According to optB88-vdW//rev-vdW-DF2, NO adsorbed on Ir(111) precovered with 2.5 Me-amd per nm² (1.61 nm² cell, Me-amd: N,N'-dimethylacetamidinate) (remark: the same calculation in rev-vdW-DF2 missed its lab check on clean surfaces; the clean surface's cell may differ in width) has an adsorption energy penalty vs. the clean surface (positive = weaker binding) of -0.28 eV.
According to r2SCAN+rVV10//rev-vdW-DF2, NiCp(NO) adsorbed on Al/Ni-terminated NiAl(110) precovered with 3.0 (Cp) per nm² (surface cell area 1.64 nm²) (remark: the same calculation in rev-vdW-DF2 missed its lab check on clean surfaces; the clean surface's cell may differ in width) has an adsorption energy penalty vs. the clean surface (positive = weaker binding) of 0.55 eV.
According to rev-vdW-DF2, Ru(PhEt)(chd) adsorbed on Ru(10-15) precovered with 5.9 CO per nm² (1.69 nm² cell, PhEt: ethylbenzene, chd: 1,3-cyclohexadiene) (remark: this method missed its lab check on clean surfaces; a bond is so stretched that an adsorbate may be little more than its pieces; an adsorbate's ring lies on the surface, and has nearly left its metal; an adsorbed state may be short-lived) has an adsorption energy penalty vs. the clean surface (positive = weaker binding) of 1.00 eV.
At the r2SCAN+rVV10//rev-vdW-DF2 level, Rh(CH3C(O)CHC(CH2)O)(acac)2 adsorbed on Rh(111) precovered with 23.5 B per nm² (1.57 nm² cell, acac: acetylacetonate) (remark: the same calculation in rev-vdW-DF2 missed its lab check on clean surfaces; the surface itself rearranges; the layer rearranges into a lower form than its reference; the search may have missed a lower arrangement of the layer; the slab's lower magnetic state isn't used) shows an adsorption energy penalty vs. the clean surface (positive = weaker binding) of -0.03 eV.
According to rev-vdW-DF2, Al(CH$_3$)$_3$(ads) on Al$_3$Ta(110) (Al-term., 8.6 CH$_3$O/nm² preadsorbed) (surface cell area 1.4 nm²) (remark: this method missed its lab check on clean surfaces; an adsorbed state may be short-lived; the layer has a lower arrangement that the search missed; it binds differently on the clean surface) has an adsorption energy penalty vs. the clean surface (positive = weaker binding) of 0.72 eV.
According to r2SCAN+rVV10//rev-vdW-DF2, atomic Cl adsorbed on Si-terminated CoSi2(111) precovered with 1.3 iPr-amd per nm² (1.49 nm² cell, iPr-amd: N,N'-diisopropylacetamidinate) (remark: the same calculation in rev-vdW-DF2 missed its lab check on clean surfaces; the clean surface's cell may differ in width) has an adsorption energy penalty vs. the clean surface (positive = weaker binding) of -0.07 eV.
According to r2SCAN+rVV10//rev-vdW-DF2, HCOOH on EtCp-precovered Mo(110) (2.3 EtCp/nm²) (surface cell area 1.75 nm²) (remark: the same calculation in rev-vdW-DF2 missed its lab check on clean surfaces; the clean surface's cell may differ in width) has an adsorption energy penalty vs. the clean surface (positive = weaker binding) of 0.23 eV.
At the optB88-vdW//rev-vdW-DF2 level, SiH2Cl2 adsorbed on Ni/Si-terminated NiSi(111) precovered with 1.9 (EtCp) per nm² (1.54 nm² cell) (remark: the same calculation in rev-vdW-DF2 missed its lab check on clean surfaces; an adsorbed state may be short-lived; the clean surface's cell may differ in width) shows an adsorption energy penalty vs. the clean surface (positive = weaker binding) of -0.13 eV.
According to optB88-vdW//rev-vdW-DF2, IrCl3 adsorbed on Si-terminated IrSi(011) (axes b < a < c) precovered with 12.7 H per nm² (1.57 nm² cell) (remark: the same calculation in rev-vdW-DF2 missed its lab check on clean surfaces; it may split as it lands; a bond is so stretched that an adsorbate may be little more than its pieces; an adsorbed state may be short-lived) has an adsorption energy penalty vs. the clean surface (positive = weaker binding) of 0.78 eV.
According to RPBE//rev-vdW-DF2, SiH$_3$SiH$_2$SiH$_2$* on Co/Si-terminated CoSi(100) bearing 1.3 pre-adsorbed N,N′-diisopropylacetamidinate (iPr-amd) ligands per nm² (1.56 nm² cell, iPr-amd: N,N'-diisopropylacetamidinate) (remark: the same calculation in rev-vdW-DF2 missed its lab check on clean surfaces; an adsorbate has partly split; an adsorbed state may be short-lived; the clean surface was searched harder than the layer; the clean surface's cell may differ in width) has an adsorption energy penalty vs. the clean surface (positive = weaker binding) of 1.23 eV.
At the rev-vdW-DF2 level, SiHI2 adsorbed on Si-terminated tetragonal MoSi2(112) precovered with 2.4 (CH3)3CN per nm² (1.65 nm² cell) (remark: this method missed its lab check on clean surfaces; an adsorbed state may be short-lived; the clean surface's cell may differ in width) shows an adsorption energy penalty vs. the clean surface (positive = weaker binding) of 0.51 eV.
At the RPBE//rev-vdW-DF2 level, AlH(CH3)2 adsorbed on Al-terminated RuAl(100) precovered with 11.2 CO per nm² (1.07 nm² cell) (remark: the same calculation in rev-vdW-DF2 missed its lab check on clean surfaces; an adsorbed state may be short-lived; it binds differently on the clean surface) shows an adsorption energy penalty vs. the clean surface (positive = weaker binding) of 1.43 eV.